Calculated properties

| compound | symmetry | functional | result |
|---|---|---|---|
| Cs5SbO | Immm | r2SCAN+rVV10 | electrons per atom (filled shells, Cs 5p) 5.9; band centre from the valence band top (filled shells, Cs 5p) -9.97 eV; electrons per atom (filled shells, Sb 5s) 1.8; band centre from the valence band top (filled shells, Sb 5s) -7.21 eV; electrons per atom (filled shells, Sb 5p) 4.7; band centre from the valence band top (filled shells, Sb 5p) -0.43 eV |
| La₂InGa₄Al₃ | P4̄m2, tetragonal | r2SCAN | electrons per atom (filled shells, La 5d) 2.1; band centre from the Fermi level (filled shells, La 5d) -2.83 eV; electrons per atom (filled shells, La 4f) 0.2; band centre from the Fermi level (filled shells, La 4f) -1.46 eV; electrons per atom (filled shells, In 5s) 1.0; band centre from the Fermi level (filled shells, In 5s) -6.54 eV |
| Sc2TiCo2 | C2/c | r2SCAN | electrons per atom (filled shells, Sc 3d) 1.8; band centre from the Fermi level (filled shells, Sc 3d) -1.84 eV; electrons per atom (filled shells, Ti 3d) 3.0; band centre from the Fermi level (filled shells, Ti 3d) -1.78 eV; electrons per atom (filled shells, Co 3d) 8.0; band centre from the Fermi level (filled shells, Co 3d) -1.96 eV |
| Sr₂Pt₃AuSb₄ | P4̄m2, tetragonal | r2SCAN | electrons per atom (filled shells, Sb 5p) 3.7; band centre from the Fermi level (filled shells, Sb 5p) -3.76 eV |
| Rb₄PbU₃S₁₂ | Im3̄m, cubic | r2SCAN+rVV10 | electrons per atom (filled shells, U 5f) 2.8; band centre from the valence band top (filled shells, U 5f) -1.55 eV; electrons per atom (filled shells, S 3p) 4.4; band centre from the valence band top (filled shells, S 3p) -2.03 eV |
| Li₃Ru₂O₆ | C2/m, monoclinic | r2SCAN | electrons per atom (filled shells, Ru 4d) 5.8; band centre from the valence band top (filled shells, Ru 4d) -4.45 eV; electrons per atom (filled shells, O 2p) 4.9; band centre from the valence band top (filled shells, O 2p) -4.14 eV |
| RbLuMnTe₃ | Cmcm, orthorhombic | r2SCAN+rVV10 | electrons per atom (filled shells, Rb 4p) 6.0; band centre from the valence band top (filled shells, Rb 4p) -11.09 eV; electrons per atom (filled shells, Lu 5d) 2.0; electrons per atom (filled shells, Lu 4f) 14; band centre from the valence band top (filled shells, Lu 4f) -4.92 eV; electrons per atom (filled shells, Mn 3d) 5.4 |
| Cr5CoIr6 | Immm | r2SCAN | electrons per atom (filled shells, Cr 3d) 5.0; band centre from the Fermi level (filled shells, Cr 3d) -2.11 eV; electrons per atom (filled shells, Co 3d) 7.6; band centre from the Fermi level (filled shells, Co 3d) -2.98 eV; electrons per atom (filled shells, Ir 5d) 7.9; band centre from the Fermi level (filled shells, Ir 5d) -3.34 eV |
| CaMgAmNbO₆ | Pc, monoclinic | r2SCAN | electrons per atom (filled shells, Am 6d) 1.2; band centre from the valence band top (filled shells, Am 6d) -4.53 eV; electrons per atom (filled shells, Am 5f) 6.2; band centre from the valence band top (filled shells, Am 5f) -0.76 eV; electrons per atom (filled shells, Nb 4d) 2.5; band centre from the valence band top (filled shells, Nb 4d) -5.35 eV |
| C₁₀H₁₅CuN₃O₄ | P1̄, triclinic | r2SCAN+rVV10 | electrons per atom (filled shells, N 2p) 3.6; band centre from the valence band top (filled shells, N 2p) -4.38 eV; electrons per atom (filled shells, H 1s) 0.7; band centre from the valence band top (filled shells, H 1s) -5.54 eV; electrons per atom (filled shells, Cu 3d) 9.2; band centre from the valence band top (filled shells, Cu 3d) -2.18 eV |
| Li₃Ga₂ | R3̄m, rhombohedral | r2SCAN | electrons per atom (filled shells, Ga 4s) 1.2; band centre from the Fermi level (filled shells, Ga 4s) -6.50 eV; electrons per atom (filled shells, Ga 4p) 2.7; band centre from the Fermi level (filled shells, Ga 4p) -2.54 eV |
| Sc₅TaIr₆ | Immm, orthorhombic | r2SCAN | electrons per atom (filled shells, Sc 3d) 1.9; band centre from the Fermi level (filled shells, Sc 3d) -3.17 eV; electrons per atom (filled shells, Ta 5d) 3.8; band centre from the Fermi level (filled shells, Ta 5d) -4.05 eV; electrons per atom (filled shells, Ir 5d) 8.0; band centre from the Fermi level (filled shells, Ir 5d) -3.39 eV |